Simulation summary

## InCuSrS$_{3}$ [P2$_{1}$/m], hydrogen at an interstitial site (H$_{i}$)
r2SCAN with HSE06 band edges results
zero-phonon line for hole capture in charge state 0: 1.30 eV
Franck-Condon shift d$_{FC}$ for capture of a hole by a center of charge 0: 0.53 eV
peak emission energy E$_{em}$ for hole capture at charge 0 (if radiative): 0.76 eV
emission FWHM at 300 K for hole capture in charge state 0: 0.43 eV

## podlesnoite (BaCa$_{2}$C$_{2}$O$_{6}$F$_{2}$), chlorine-for-oxygen substitution (Cl$_{O}$), 8g site at (0.14, 0.63, 0.25), under growth conditions most favorable to the defect
r2SCAN with HSE06 band edges results
energy of defect formation with the Fermi level at the gap centre: 2.74 eV

## 3C-silicon carbide, Be$_{i}$ diffusion, q = +2
DFT-HSE06 results
ΔE$_{m}$ for 3D migration: 2.63 eV

## α-silicon nitride, gallium-for-silicon substitution (Ga$_{Si}$), 6c site (0.09, 0.83, 0.29)
r2SCAN with HSE06 band edges results
remark: further charges may be stable
number of unpaired electrons (q = 0): 1
number of unpaired electrons (q = -1): 0.00

## Mg$_{2}$SrP$_{2}$(10-12) surface [P-3m1], outermost layer P, subsurface Mg, from the bulk band edges
DFT-r2SCAN results
ionization potential: 4.60 eV

## MoErO$_{4}$F [P2$_{1}$/c], missing fluorine atom (v$_{F}$), defect formation energy minimized over growth conditions
r2SCAN with HSE06 band edges results
remark: further charges may be stable
energy of defect formation with the Fermi level at the gap centre: -0.58 eV

## NaFe$_{3}$S$_{2}$O$_{14}$H$_{6}$ [C2], Fe–Na antisite pair, charge: 0
r2SCAN+U results
defect formation energy E$_{form}$ of a closely spaced antisite pair: 3.06 eV

## Cr$_{4}$InAgSe$_{8}$(1 1 0) surface [F-43m], outermost layer half a plane of Se, subsurface Cr, from the bulk band edges
DFT-r2SCAN results
ionization potential: 5.28 eV

## SrMnCuGe2 [I-4m2], (101) surface, ending in Sr over Cu
DFT-r2SCAN results
work function φ: 1.83 eV

## tungsten trioxide [Pbcn], antimony-for-tungsten substitution (Sb$_{W}$)
r2SCAN with HSE06 band edges results
ZPL of the conduction-band-to-defect transition (initial charge state 0): 2.07 eV
lattice relaxation energy for electron capture by the 0 charge state: 1.19 eV
average phonon energy for electron capture in charge state 0: 54 meV
lower limit on the Huang–Rhys factor for electron capture by a center of charge 0: 22.2
classical NMP barrier (e⁻ capture, initial charge state 0): 0.16 eV
peak photon energy emitted if electron capture by the 0 charge state is radiative: 0.87 eV

## γ-TeO2 [P212121], S on O's site, site 4a at 0.17 0.25 0.22, in the growth that favours it most
r2SCAN with HSE06 band edges results
remark: further charges may be stable
energy of defect formation with the Fermi level at the gap centre: 1.75 eV

## Fe$_{7}$P$_{6}$O$_{24}$(0 0 1) surface [P-1], outermost layer O, subsurface FeO, from the bulk band edges
r2SCAN+U results
electron affinity χ: 4.84 eV